We ran r²SCAN on tetragonal AlB₂Hf₂Ru₅ in P4/mbm and found that its imaginary dielectric function ε_2 (interband only) at 3 eV is 20 and its imaginary dielectric function ε_2 (interband only) at 5 eV is 11.